## PbGe2SSe2 [Imm2]
LDA results
atomic volume: 22.6 Å^3/atom